First-principles data

formula & symmetry & case & functional & remark & ΔE_sub [eV] \\
\hline
W2Mo2S5Te3 & P3m1 & Sb substituting for Te (site 3 of 3), 1 in 9 & DFT (LDA) & doubtful: it includes the strain energy of another functional's geometry & 0.89 \\
Cs2Ge3Te5 & C2/m & substitutional Sr on the Cs site (SrCs), 1 of 6 replaced & DFT-PBEsol & - & -0.80 \\
stannite-type copper zinc tin sulphide & - & substitutional Rh on the Sn site (RhSn), 1 of 5 replaced & PET-OMat-S (machine-learned potential) & - & 1.28 \\
GaNbO4 & C2/m & S substituting for O (site 1 of 4), 1 in 24 & optB88-vdW & doubtful: it includes the strain energy of another functional's geometry & 3.91 \\
germanium disulphide & P4_2/nmc & substitutional Cd on the Ge site (CdGe), 1 of 8 replaced & vdW-DF-cx & doubtful: it includes the strain energy of another functional's geometry & 1.28 \\
FeSc3C3 & Cmcm & substitutional Os on the Fe site (OsFe), 1 of 4 replaced & DFT-PBEsol & doubtful & -0.12 \\
Sn2Ga3PtCa3 & P31m & substitutional Bi on the Sn site (BiSn), 1 of 6 replaced & DFT-PBEsol & - & -0.18 \\
magnesium aluminium oxide spinel & Fd-3m & substitutional Y on the Mg site (YMg), 1 of 8 replaced & DFT (LDA) & - & 2.08 \\
Ruddlesden–Popper Mn2Ca3O7 & Cmc2_1 & substitutional F on the O site (FO) (site 3 of 4), 1 of 28 replaced & r2SCAN+rVV10 & not the ground state; doubtful: it includes the strain energy of another functional's geometry & -1.26 \\
IrLa2Ge3 & P6/mmm & substitutional Ba on the La site (BaLa) (next to 12 Ge), 1 of 8 replaced & DFT-PBEsol & - & 1.14 \\
W3SnS4Se4 & Pm & Cl substituting for S (site 1 of 4), 1 in 8 & DFT-r2SCAN & doubtful: it includes the strain energy of another functional's geometry & 0.98 \\
cubic monocalcium silicate perovskite & - & substitutional Co on the Ca site (CoCa), 1 of 7 replaced & GAM & doubtful: it includes the strain energy of another functional's geometry & 6.55 \\
Sc4SbS3 & P63/mmc & Pb substituting for Sb, 1 in 6 & SevenNet-0 (machine-learned potential) & - & 0.78 \\
ordered Si0.5Ge0.5 & R3 & substitutional Co on the Si site (CoSi) (site 3 of 4), 1 of 24 replaced & AM05 & doubtful: it includes the strain energy of another functional's geometry & 1.50 \\
Pd3IrGe2Si2 & Pm & substitutional Cu on the Ge site (CuGe) (site 1 of 2), 1 of 8 replaced & PET-OMat-S (machine-learned potential) & - & 0.88 \\
ordered Cd0.125Zn0.875Te & Cm & substitutional In on the Zn site (InZn) (site 6 of 7), 1 of 21 replaced & PET-MAD-S 1.6 (machine-learned potential) & - & 0.55 \\
A15 PtTi3 & - & substitutional Re on the Ti site (ReTi), 1 of 24 replaced & DFT (LDA) & doubtful: it includes the strain energy of another functional's geometry & -0.22 \\
Al5Ni2Ti & P2/m & substitutional Ga on the Al site (GaAl) (site 3 of 4), 1 of 20 replaced & DFT-PBEsol & - & 0.08 \\
ordered Ga0.5Al0.5P0.5Sb0.5 & P-4m2 & substitutional Si on the P site (SiP) (next to 4 Al), 1 of 8 replaced & DFT-HSE06 & - & 2.18 \\
Sc2PBi & P63/mmc & As substituting for Bi, 1 in 8 & DFT-PBEsol & - & -0.80 \\
SnZnY & P6_3/mmc & substitutional Ca on the Y site (CaY) (next to 6 Zn), 1 of 12 replaced & DFT-HSE06 & doubtful & 0.65 \\
Ga3Au4La2Sb & P-4m2 & substitutional As on the Sb site (AsSb), 1 of 4 replaced & DFT-r2SCAN & - & -0.03 \\
BaCN2 & R-3c & Pb substituting for Ba, 1 in 12 & DFT-r2SCAN & - & 4.07 \\
o-hafnium(IV) oxide & Pca2_1 & substitutional Ca on the Hf site (CaHf), 1 of 8 replaced & r2SCAN+rVV10 & - & 6.79 \\